Computed values

Li3Y3VS8 in R-3m
functional: r2SCAN meta-GGA
electron effective mass in the ab plane: 8.3 mₑ
electron mass parallel to the c-axis: 24 mₑ

monoclinic C12H12Cl2N2Pt in #15
functional: r²SCAN+rVV10
electron effective mass in a direction tilted 5 degrees from the c axis: 1.8 mₑ
conduction-band effective mass 5° off the bc-plane normal: 12 mₑ
electron mass parallel to the b-axis: 14 mₑ